Computed values

Formula; Functional; Remark; Harmonic free energy of adsorption at 10 Pa (200 °C) [eV]; Harmonic free energy of adsorption at 10 Pa (300 °C) [eV]; Harmonic free energy of adsorption at 10 Pa (400 °C) [eV]
SiH(CH3)3 adsorbed on Ru(0001); r²SCAN+rVV10//rev-vdW-DF2; the same calculation in rev-vdW-DF2 missed its lab check on binding energies; 0.53; 0.75; 0.97